DFT results

r2SCAN+rVV10 run on tetragonal Zr2Ni(101)/tetragonal CuGaSe2(101) stack (remark: this method failed a lab check: work of separation) finished: work of separation per unit area = 2.50 J/m^2